Calculations on RuMgBa2O6 (space group Fm-3m, no. 225) with r2SCAN yield an avg. spin mag. moment per Ru (own + induced) of 1.98 μB.
Calculations on MnZr5 (space group P4/mmm, no. 123) with r2SCAN yield an avg. spin mag. moment per Mn (own + induced) of 3.38 μB.